Computed values

r²SCAN predicts that AlFr$_2$Te$_3$O$_{12}$ [R$\bar{3}$m] has a DOS(E$_F$) of 0.30 per eV per atom. r²SCAN gives Ni$_9$HfGe$_2$ [P4/mmm] a DOS(E$_F$) of 0.41 per eV per atom. r²SCAN predicts that W2Ga2Al7 [C2/m] has a DOS(E$_F$) of 0.28 per eV per atom. r²SCAN gives AuPtCa$_2$ [Fm$\bar{3}$m] a DOS(E$_F$) of 0.51 per eV per atom. r²SCAN gives Al$_9$Fe$_2$ [P2$_1$/c] a DOS(E$_F$) of 0.31 per eV per atom. r²SCAN predicts that GaCoMg$_2$ [P6$_3$/mmc] has a DOS(E$_F$) of 0.53 per eV per atom. r²SCAN predicts that AgOsLa$_2$C [P4/mmm] has a DOS(E$_F$) of 0.48 per eV per atom. r²SCAN gives YCu2Sb2 [Cmcm] a DOS(E$_F$) of 0.23 per eV per atom.